DFT results

IrNi₃Sn₄ (space group R3m) by DFT (PBE) → density 10.01 g/cm³, mean distance to the nearest neighbour 2.633 Å, lattice constant a 8.107 Å, lattice constant c 7.370 Å, mean distance from the Ir site to its 13 nearest neighbours 3.084 Å